DFT results

Q: What does r2SCAN ΔSCF on r2SCAN+rVV10 geometries give for a surface As atom (bonded to 2 Ga and As; 1.0 Å above the adsorbate-free surface's top heavy atom) beside reacted SF6 (split into F3S (with no bond to the surface) and 3 × F (on Ga)) on clean GaAs(110) surface (adsorbate coverage of 0.74 per nm²) (remark: its lab check passed, but had no case like this; other products may be lower)?
A: The core-level As 3d5/2 binding-energy shift (relative to the substrate's own line) is 0.28 eV, the initial-state part of the As 3d5/2 shift (relative to the substrate's own line) is 0.38 eV and the final-state (screening) part of the As 3d5/2 shift (relative to the substrate's own line) is -0.10 eV.